formula, system, method, remark, result
amorphous InGaZnO4 of low density (5.53 g/cm³), "In atom (bonded to 5 O at 2.04 to 2.34 Å), defect-free, quenched sample 2", r²SCAN with semicore states, "such values missed their lab check, which had only other elements; a learned potential made the glass; the sign means little, as η is near 1", ¹¹⁵In NMR quadrupolar coupling parameter C_Q 292 MHz
alpha-cristobalite SiO₂ (101) surface carrying 4.9 × 10¹⁴ single silanols/cm², "band of the symmetric C-H stretch of CH3 bonded to O (3 modes per cell) at the reacting site after the step O-H* + Hf(OMe)4 → O-Hf(OMe)3* + MeOH, 1.6 nm² cell", GGA-PBEsol, not checked against measurements; the product may have lower forms, IR intensity per cell from the dynamic dipole normal to the surface 120 km/mol